First-principles data

Compound	Space group	Case	Functional	Result
Sr2TiSnO6	P4/mmm, No. 123	applied [001]–[100] shear of +2.25%	rigid-ion Morse (force field)	energy difference ΔE with respect to the unstrained lattice 2.097 meV per atom; stress in shear 2.337 GPa
WS2	-	freestanding sheet, in-plane ε_xx = ε_yy = +4.8%	LDA	energy difference ΔE with respect to the unstrained lattice 70.63 meV per atom; average in-plane stress σ_2D (+ tensile, − compressive) 7.677 N/m